Q: What does HSE06 ΔSCF on r2SCAN+rVV10 geometries give for a Cl atom (in C3H7Cl2HfO; bonded to Hf; accepting an H bond from O; one of 2 alike) of the adsorbed product of the step O-HfCl3* + iPrOH → O-HfCl2(OiPr)* + HCl (earlier: HfCl4 binds at O-H and loses Cl as HCl) on α-cristobalite SiO2(101) with 4.9 single silanols per nm² (coverage 0.61 per nm²) (remark: not checked against measurements; the product may have lower forms)?
A: The Cl 2p3/2 XPS chemical shift referenced to the Cl atom bonded to Hf in the free HfCl$_4$ molecule is -1.37 eV.

Task: estimate the PBEsol ΔSCF on r2SCAN+rVV10 geometries result for a Cl atom (bonded to Hf, and to Al of the surface; one of 2 alike) of intact adsorbed HfCl4 on bare amorphous Al$_2$O$_3$ substrate (coverage 0.90 per nm²) (remark: not checked against measurements; one small patch, and a learned potential made the glass; at best metastable, as a reacted form is lower).
Answer: Cl 2p3/2 XPS chemical shift referenced to the Cl atom bonded to Hf in the free HfCl$_4$ molecule -0.76 eV